{"compound": "ordered V3Al0.5Ga0.5", "space_group": "P-4m2", "system": "(001)-plane biaxial strain: -0.5%", "method": "GGA-PBEsol", "near-Fermi-level density of states (DOS, window half-width ≈ 0.4 eV) [states/eV per atom]": 1.444, "DOS spin polarization near E_F [%]": -3.32, "maximum site-projected spin moment [μ_B]": 0.172, "E(ε) − E(0) [meV atom⁻¹]": 0.219, "mean in-plane stress (negative in compression) [GPa]": -0.546}
{"compound": "CSe2", "space_group": "P-3m1", "method": "rVV10", "enthalpy of formation [eV atom⁻¹]": 1.40}
{"compound": "Hg2PbBi5", "space_group": "Cm", "method": "LDA", "calculated energy band gap [eV]": 0.00}
{"compound": "ordered Al0.5In0.5S", "space_group": "R-3m", "system": "keeping the ScInS2 lattice", "method": "PET-MAD-S 1.6 (machine-learned potential)", "bulk elastic modulus [GPa]": 38}
{"compound": "Mn2HgS2Te", "space_group": "Imm2", "method": "vdW-DF", "remark": "not the ground state", "calculated energy band gap [eV]": 0.00}
{"compound": "Li2InNiF8", "space_group": "Cmmm", "method": "GGA-PBEsol", "net magnetization [Bohr magnetons per atom]": 0.08}
{"compound": "Au4In3Sb", "space_group": "Cmmm", "method": "GGA-PBEsol", "enthalpy of formation [eV atom⁻¹]": -0.11}
{"compound": "Rh2NiCuAl4", "space_group": "Amm2", "method": "r2SCAN+rVV10", "atomic volume [Å³/atom]": 12.8}